{"compound": "Sr2Ga3", "space_group": "Cmcm", "system": "neutral Ga vacancy (site 2 of 3), 50-atom cell, Sr-rich", "method": "SevenNet-0 (machine-learned potential)", "formation energy E_f [eV]": 0.4}
{"compound": "La2Au4GaSi3 (lanthanum gold gallium silicide)", "space_group": "#115", "system": "neutral La antisite on the Au site (LaAu) (site 1 of 3), 30-atom supercell, referenced to the pure elements", "method": "HSE", "remark": "doubtful: it includes the strain energy of another functional's geometry", "formation energy E_f [eV]": 1.7}
{"compound": "Pt3Cu", "space_group": "Cmmm", "system": "neutral Cu-on-Pt antisite (next to 2 Cu and 10 Pt), 32-atom cell, Pt-rich", "method": "r²SCAN", "formation energy E_f [eV]": 0.6}
{"compound": "V2Pt3", "space_group": "I4/mmm", "system": "neutral C interstitial, 25-atom cell, Pt-rich", "method": "r2SCAN+SOC", "remark": "doubtful: it includes the strain energy of another functional's geometry", "formation energy E_f [eV]": 0.8}
{"compound": "Co-Ga-Al compound Co6GaAl5", "space_group": "#65", "system": "neutral Ga antisite on the Al site (GaAl) (site 3 of 3), 36-atom supercell, referenced to the pure elements", "method": "GGA-PBEsol", "formation energy E_f [eV]": 0.6}
{"compound": "Ag-In-Bi compound Ag9In2Bi", "space_group": "#123", "system": "neutral In self-interstitial (In_{i}), 24-atom supercell, referenced to the pure elements", "method": "rev-vdW-DF2", "remark": "doubtful: it includes the strain energy of another functional's geometry", "formation energy E_f [eV]": 2.3}
{"compound": "Hf3Fe8Ga", "space_group": "Cm", "system": "neutral Ga-on-Fe antisite (site 4 of 4), 36-atom cell, from the pure elements", "method": "MACE-MPA-0 (machine-learned potential)", "formation energy E_f [eV]": -0.2}
{"compound": "K3Nb2BiO9 (potassium niobium bismuth oxide)", "space_group": "#164", "system": "neutral K vacancy (VK) (site 1 of 2), 30-atom supercell, referenced to the pure elements", "method": "SCAN+rVV10", "remark": "doubtful: it includes the strain energy of another functional's geometry", "formation energy E_f [eV]": 5.4}
{"compound": "Cr4SnSe8", "space_group": "R-3m", "system": "neutral Se vacancy (site 1 of 2), 26-atom cell, from the pure elements", "method": "GGA-PBEsol", "formation energy E_f [eV]": 1.3}
{"compound": "Y-Ni compound Y8Ni", "space_group": "#189", "system": "neutral Ni self-interstitial (Ni_{i}), 27-atom cell, Ni-rich growth conditions", "method": "GGA-PBEsol", "formation energy E_f [eV]": -0.5}
{"compound": "MgHf4N5", "space_group": "I4/m", "system": "neutral N interstitial, 30-atom cell, from the pure elements", "method": "HSE", "remark": "doubtful: it includes the strain energy of another functional's geometry", "formation energy E_f [eV]": 3.7}
{"compound": "tavorite-type LiNiSO4F", "system": "neutral O vacancy (VO) (site 2 of 4), 32-atom supercell, referenced to the pure elements", "method": "r²SCAN", "formation energy E_f [eV]": 3.0}